Simulation summary

| compound | space group | functional | mean nearest-neighbour (NN) distance of zinc for a coordination number of 4 [Å] |
|---|---|---|---|
| MgZn2Ge3As6 | No. 5 | r²SCAN | 2.436 |